Computed values

Q: What does r2SCAN, with independent particles give for LaAl2Si2 (P-3m1)?
A: The k$_{film}$(365 nm) is 2.71 and the index of refraction of the film at 365 nm is 3.24.

Q: What does DFT (r2SCAN) give for Li4H (R-3m) (spin-orbit: if heavy)?
A: The r2SCAN resistivity of a square wire of width 8 nm at 300 K, including any spin-orbit correction is 21.3 μΩ cm.

Q: What does DFT (r2SCAN) give for Tl3MoF6 (C2/m)?
A: The atomic volume is 19.1 Å3/atom.

Q: What does DFT (r2SCAN) give for Al$_{2}$Mo$_{3}$O$_{8}$ (P6$_{3}$mc)?
A: The B$_{0}$ is 221 GPa.